Computed values

Pd4PtZn3 (Pmmm) was studied in r2SCAN, where its reflectance (450 nm) equals 58 %, its reflectance (550 nm) equals 61 %, its reflectance (633 nm) equals 63 % and its reflectance (650 nm) equals 63 %.

Within r2SCAN+rVV10, C5H5NO4S (P212121) is found to have a calculated band gap of 4.2 eV.

Fe2CoRbBr8 (P1) was studied in r2SCAN+U+rVV10, where its net magnetic moment equals 0.5 μB per atom.

Fe3Cr2TiP6O24 (P1) was studied in r2SCAN+U, where its mean Bader charge (Fe) equals 2.05 e, its mean Bader charge (Cr) equals 1.81 e, its mean Bader charge (Ti) equals 2.48 e, its mean Bader charge (P) equals 3.90 e and its mean Bader charge (O) equals -1.49 e.